Sc12Co6Rh in #204; r2SCAN meta-GGA; volume magnetization μ0M 0.020 T; spin polarization at EF -36 %
CuScSnSe3 in #63; r2SCAN meta-GGA; electric field gradient (EFG) Vzz at copper nuclei 1.01 ×10²¹ V/m²; electric field gradient asymmetry η at the copper nucleus 0.14; magnitude of the Cu quadrupole coupling constant 5.35 MHz; position of the highest-frequency peak in the copper NQR spectrum 2.69 MHz; electric field gradient (EFG) Vzz at scandium nuclei 0.84 ×10²¹ V/m²; electric field gradient asymmetry η at the scandium nucleus 0.98
Ba2SmReO6 in #225; r2SCAN meta-GGA; ε″ (interband, 3 eV) 0.24; ε″ (interband, 5 eV) 4.4
gratonite (Pb9As4S15); r2SCAN+rVV10; energy offset between the first and second valence bands 0.00 eV
Na2RhH2F8 in #12; r2SCAN meta-GGA; Curie-Weiss temperature θCW 0.24 K
FeNiGe in #11; r2SCAN meta-GGA; mean Bader effective charge QB of Fe 0.24 e; mean Bader effective charge QB of Ni -0.17 e; mean Bader effective charge QB of Ge -0.07 e
BaCu(CO3)F2 in #57; r2SCAN meta-GGA; avg. spin mag. moment per Cu (own + induced) 1 μB
CoGaSn in #216; r2SCAN meta-GGA; E_f 0.0 eV per atom
PtO2 in R-3m; r2SCAN+rVV10; average Bader volume per Pt atom 14.1 Å³; average Bader volume per O atom 13.1 Å³
LaRh4Se8 in #166; r2SCAN meta-GGA; reflectance at a wavelength of 450 nm 42 %; reflectance at a wavelength of 550 nm 44 %; reflectance at a wavelength of 633 nm 42 %; reflectance at a wavelength of 650 nm 42 %
MgSnSiO5 in #15; HSE06 hybrid DFT; calculated band gap Eg 4.8 eV
Ti3MnCo2 in #123; r2SCAN meta-GGA; Mn local moment 0.14 μB; Co local moment 1.25 μB
C11H9FN2O3 in P-1; r2SCAN+rVV10 shifted to the HSE06 gap; photon energy at which the direct absorption coefficient reaches 1 μm⁻¹ 4.42 eV; calculated offset of the absorption onset above the band gap 0.00 eV; photon energy at which the direct absorption coefficient reaches 10 μm⁻¹ 4.43 eV; linear absorption coefficient (direct transitions, 589 nm) 0.00 per μm; ideal solar cell efficiency for a 0.5 μm thick absorber with direct absorption only 0.0 %
Mg6MnS8 in #225; r2SCAN meta-GGA; volume per atom 18 Å^3/atom
Y3Ir2Al9 in #71; r2SCAN meta-GGA; Fermi-level density of states g(EF) in the presence of SOC 0.24 per eV per atom; cohesion energy calculated with SO coupling 4.81 eV per atom
CuAgAl2 in #123; r2SCAN meta-GGA; mean Bader effective charge QB of Cu -1.30 e; mean Bader effective charge QB of Ag -0.60 e; mean Bader effective charge QB of Al 0.95 e
LaMg5Ni in #63; r2SCAN meta-GGA; orbital-resolved DOS at EF for La 5d (eV⁻¹ per La atom) 0.82; orbital-resolved DOS at EF for La 4f (eV⁻¹ per La atom) 0.068; orbital-resolved DOS at EF for Ni 3d (eV⁻¹ per Ni atom) 0.28
Hg3GeS2F6 in #164; r2SCAN+rVV10; me* 0.64 m_0
GeAs in I4mm; r2SCAN meta-GGA; mean Bader effective charge QB of Ge 0.41 e; mean Bader effective charge QB of As -0.41 e
K2UI2Br4 in #12; HSE06 hybrid DFT; calculated band gap Eg 2.8 eV
FrRb4Au5 in #123; r2SCAN shifted to the HSE06 gap; real part of the refractive index at 589 nm with the electric field perpendicular to c 3.12; n (E ∥ c, λ = 589 nm) 3.27
LaRhPdSnAs in #129; r2SCAN meta-GGA; per-atom electron population of the occupied As(4s) states 1.5; EF-referenced center of mass of the occupied As 4s partial DOS -11.72 eV; per-atom electron population of the occupied As(4p) states 3.4; EF-referenced center of mass of the occupied As 4p partial DOS -3.92 eV
Ca3Rh in #63; r2SCAN+rVV10; plasma energy 3.36 eV; √⟨v_F²⟩ 4.64 ×10⁵ m/s; electrical resistivity times electron MFP 21.1 ×10⁻¹⁶ Ω m²; minimum plasma frequency 3.20 eV; maximum Drude plasma frequency 3.64 eV; ρ × λ (best axis) 18.0 ×10⁻¹⁶ Ω m²
Ti2Ni9Ir in #12; r2SCAN meta-GGA; mean Bader effective charge QB of Ti 1.48 e; mean Bader effective charge QB of Ni -0.24 e; mean Bader effective charge QB of Ir -0.80 e